Computed values

| Formula | Case | Theory | Remark | Lower limit of lg(r_TiN(100)/r_Si3N4) at 250 °C | Lower limit of lg(r_TiN(100)/r_Si3N4) at 350 °C | Upper bound of the log10 uptake-rate ratio of TiN(100) to Si3N4 at 250 °C | Upper bound of the log10 uptake-rate ratio of TiN(100) to Si3N4 at 350 °C |
|---|---|---|---|---|---|---|---|
| pristine TiN(100) compared to amorphous Si3N4 bearing NH2 (4.3 nm⁻²) and NH (4.3 nm⁻²) | initial uptake of bis(ethylcyclopentadienyl)ruthenium after the inhibitor chlorotrimethylsilane (100 Pa; a layer with a one-molecule gap in each cell wherever it stays), precursor gas at 10 Pa | transition-state theory on optB88-vdW//r2SCAN+rVV10 (no better than guessing on published processes) | r2SCAN+rVV10 missed its lab check on sticking probabilities; first steps on ideal surfaces, not a film's selectivity; one patch of a glass that a learned potential made; the limits are for a further step that takes 1 s or no time; the slab has a lower form; this approach missed its lab check on selectivity | 11.6 | 9.8 | 13.9 | 11.8 |